{"compound": "Pt₃S₂Se₂Te₂", "space_group": "P3m1, #156", "system": "As_S (site 2 of 2), 1 in 8", "method": "r2SCAN+D3(BJ)", "energy of substitution [eV]": -0.1}
{"compound": "Sn4S5SeTe2", "space_group": "Pm", "system": "Br substituting for S (site 5 of 5), 1 in 10", "method": "optPBE-vdW", "remark": "doubtful: it includes the strain energy of another functional's geometry", "energy of substitution [eV]": -0.4}
{"compound": "MnCoPd3Ni3", "space_group": "P4mm", "system": "Li substituting for Ni (next to 2 Co, 2 Mn, 6 Ni and 2 Pd), 1 in 12", "method": "r2SCAN+rVV10", "remark": "doubtful: the cells may be in different spin or electronic states, so their differences needn't come from the stated change", "energy of substitution [eV]": -0.1}
{"compound": "ZrS₂I₂", "system": "Se_I in a sheet, 1 in 12", "method": "DFT (r2SCAN)", "energy of substitution [eV]": 1.5}
{"compound": "ordered Ga₀.₅Al₀.₅As", "space_group": "P1, #1", "system": "Ge_As (site 1 of 6), 1 in 12", "method": "MACE-MPA-0 (machine-learned potential)", "energy of substitution [eV]": 1.3}
{"compound": "Ti₄Mo₂Ge₅", "space_group": "C2/c, #15", "system": "Al_Ge (next to 2 Ge, 4 Mo and 5 Ti), 1 in 20", "method": "DFT (r2SCAN)", "energy of substitution [eV]": 0.1}
{"compound": "HfV2O7", "space_group": "Pa-3", "system": "Zr substituting for V, 1 in 8", "method": "SCAN+rVV10", "remark": "doubtful: it includes the strain energy of another functional's geometry", "energy of substitution [eV]": 0.9}
{"compound": "Ba₂Ca₂As₂O", "space_group": "I4/mmm, #139", "system": "Te_As, 1 in 10", "method": "MACE-MPA-0 (machine-learned potential)", "energy of substitution [eV]": -0.4}